DFT results

compound & space group & theory & result \\
\hline
C$_{6}$H$_{6}$BiCl$_{4}$N$_{3}$ & P$\bar{1}$, #2 & r2SCAN+rVV10 & mean Bader atomic volume of bismuth 21.0 Å³; mean Bader atomic volume of carbon 10.5 Å³; mean Bader atomic volume of nitrogen 12.0 Å³; mean Bader atomic volume of hydrogen 5.3 Å³; mean Bader atomic volume of chlorine 34.1 Å³ \\
Ag$_{2}$PdF$_{6}$ & P4$_{2}$/mnm, #136 & r2SCAN meta-GGA & mean Bader atomic volume of silver 18.9 Å³; mean Bader atomic volume of palladium 11.1 Å³; mean Bader atomic volume of fluorine 14.3 Å³ \\
Re$_{4}$Al$_{11}$ & P$\bar{1}$, #2 & r2SCAN meta-GGA & mean Bader atomic volume of rhenium 37.1 Å³; mean Bader atomic volume of aluminum 7.0 Å³ \\
LiTl$_{2}$SnBr$_{6}$ & P2$_{1}$/c, #14 & r2SCAN+rVV10 & mean Bader atomic volume of lithium 3.9 Å³; mean Bader atomic volume of thallium 31.2 Å³; mean Bader atomic volume of tin 18.2 Å³; mean Bader atomic volume of bromine 36.0 Å³ \\
ThV$_{2}$O$_{6}$(SeO$_{3}$) & Pbcm, #57 & r2SCAN meta-GGA & mean Bader atomic volume of thorium 16.9 Å³; mean Bader atomic volume of vanadium 7.1 Å³; mean Bader atomic volume of selenium 12.9 Å³; mean Bader atomic volume of oxygen 14.9 Å³ \\
Ba2NpCmO6 & C2/m & r2SCAN+U & mean Bader atomic volume of barium 24.2 Å³; mean Bader atomic volume of neptunium 14.9 Å³; mean Bader volume per curium atom 16.8 Å³; mean Bader atomic volume of oxygen 14.9 Å³ \\
GePoO$_{4}$ & I4$_{1}$/amd, #141 & r2SCAN meta-GGA & mean Bader atomic volume of germanium 8.2 Å³; mean Bader atomic volume of polonium 14.1 Å³; mean Bader atomic volume of oxygen 14.4 Å³ \\
Sc$_{5}$Al$_{2}$ & R$\bar{3}$m, #166 & r2SCAN meta-GGA & mean Bader atomic volume of scandium 16.3 Å³; mean Bader atomic volume of aluminum 34.5 Å³ \\